Calculated properties

Zr2Zn3 (space group P4/mbm), neutral Zn vacancy (9-fold site), 30-atom cell by HSE -> density of states within about 0.4 eV of the Fermi level 0.387 states/eV per atom
Mo4C3Si (space group Pmm2), Ga substituting for Si, 1 in 4 by MS-PBEl -> density of states within about 0.4 eV of the Fermi level 0.389 states/eV per atom
C14 Nb2Ni3Si, neutral silicon monovacancy (V_Si), 36 atoms/cell by HSE (remark: doubtful: the average over energy may be far from the value at the Fermi level itself, and can even change the other way) -> density of states within about 0.4 eV of the Fermi level 0.873 states/eV per atom
CoPt4Ni3Si4 (space group No. 6) by r²SCAN+SOC -> density of states within about 0.4 eV of the Fermi level 0.297 states/eV per atom
Pd2Ge (space group P31m), In substituting for Pd (11-fold site), 1 in 18 by optPBE-vdW -> density of states within about 0.4 eV of the Fermi level 0.227 states/eV per atom
BaCa3Al8 (space group No. 8), zinc on the aluminum site (Zn_Al) (site 2 of 4), substitution level 1/24 by r²SCAN+SOC -> density of states within about 0.4 eV of the Fermi level 0.480 states/eV per atom
Pt8Au (space group No. 139), palladium on the platinum site (Pd_Pt) (next to 1 Au and 11 Pt), substitution level 1/24 by DFT-LDA -> density of states within about 0.4 eV of the Fermi level 1.509 states/eV per atom
Sc2Mo2C3 (space group P-1) by GGA-PBEsol -> density of states within about 0.4 eV of the Fermi level 0.385 states/eV per atom